Computed values

compound; space group; theory; theoretical electronic band gap [eV]
orthorhombic Ni2MnCl6; Pnnm; r2SCAN+U+rVV10; 2.42
monoclinic Lu2SbO3Br3; C2/m; HSE06; 3.02
orthorhombic YTiS3; Pnma; r2SCAN+rVV10; 0.00
hexagonal Rb2LiScF6; P63mc; r2SCAN; 7.62